amorphous HfO₂ with 6.7 OH groups/nm², F atom (bonded to C, and to Hf of the surface) of intact adsorbed CH3F, coverage 0.84 per nm² by r²SCAN ΔSCF on r²SCAN+rVV10 geometries (remark: not checked against measurements; one small patch, and a learned potential made the glass) → core-level F 1s binding-energy shift (relative to F bonded to C in gaseous CH3F) -0.58 eV, initial-state part of the F 1s shift (relative to F bonded to C in gaseous CH3F) 1.31 eV, final-state (screening) part of the F 1s shift (relative to F bonded to C in gaseous CH3F) -1.89 eV
the aqueous cleavage of the Si-O bond of Si(OH)2F-OSi(OH)3 (a cluster model of SiO2) by H3PO4, no further explicit waters, etchant at 1 mol/L, associative path by LC-ωPBE-D3(BJ)/SMD//B3LYP-D4 (remark: this method missed its lab check; the change with temperature is unreliable) → log10 of the Eyring rate per bond in s⁻¹ (80 °C, 1 mol/L of etchant) 2.8, log10 of the Eyring rate per bond in s⁻¹ (160 °C, 1 mol/L of etchant) 2.7
Ru(tmm)(CO)3 adsorbed on Al-terminated RuAl(100) precovered with 22.3 Ru per nm², 1.61 nm² cell, tmm: trimethylenemethane by optB88-vdW//rev-vdW-DF2 (remark: the same calculation in rev-vdW-DF2 missed its lab check on clean surfaces; an adsorbed state may be short-lived; it may split as it lands; the search may have missed a lower arrangement of the layer; it binds differently on the clean surface) → change in adsorption energy from the clean surface (positive if weaker) -3.55 eV
trigonal Te (space group P3121), interstitial Ag, with the pure elements as reservoirs by r²SCAN+rVV10 with HSE06 band edges (remark: an unsure finite-size correction; a lower state may be missing; not checked against measurements) → formation energy with Fermi level in mid gap 0.78 eV, most stable charge with Fermi level in mid gap 1 e
interstitial H in amorphous In-Al-Zn oxide (In:Al:Zn = 3:1:2), mean over sites by r²SCAN + transition-state theory (remark: a learned potential made the glass; not checked against measurements; leaves out hops that are too fast for the theory, which lowers the mean) → log10 of the lowest-barrier hop's rate per second (charge +1, the proton moves to another O, at 100 °C) 4.5, log10 of the lowest-barrier hop's rate per second (charge +1, the proton moves to another O, at 250 °C) 6.9, log10 of the lowest-barrier hop's rate per second (charge +1, the proton moves to another O, at 400 °C) 8.3
hydroxylated α-cristobalite SiO₂(101) (single silanols, 4.9 OH/nm²), C atom (in a molecule with no bond to the surface; bonded to 3 H and N; one of 6 alike) of intact adsorbed B(NMe2)3, coverage 0.61 per nm² by r²SCAN+rVV10 → shortest bond length C-H 1.09 Å, longest bond length C-H 1.10 Å, bond length C-N 1.46 Å, height above the adsorbate-free surface's top heavy atom 2.1 Å
the reaction Hf(HF)NF2* → HfNF2* + HF* on Hf/N-terminated HfN(100) by rev-vdW-DF2 (remark: a reactant or product has no intact minimum) → Hf-F distance in the transition state (breaking bond) 3.40 Å, magnitude of the transition state's imaginary frequency (rigid slab) 65 cm-1, net Bader charge on the adsorbate in the transition state -1.18 e, zero-point correction to the forward barrier -0.01 eV
ordinary bond between two Si atoms near the SiO₂/Si(001) boundary in model 2, 1.9 Å into the Si from interface 1, total charge 0, reaction: Si-Si + HF → Si-F + H-Si by r²SCAN+rVV10 (remark: one path at one site in one model; an end point may not be fully relaxed; the reactants have a lower arrangement; not checked against measurements) → forward barrier 1.52 eV, reaction energy (final less initial state) -0.83 eV